Computed values

Crystal & Functional & Ideal work of separation [J/m2] & Shortest nearest-neighbor distance across the interface [angstrom] & Interface dipole (ID) [eV] \\
\hline
defect chalcopyrite ZnIn2Te4(100) with a cuprite Cu2O(110) overlayer & r2SCAN+rVV10 & 0.827 & 2.44 & -0.953 \\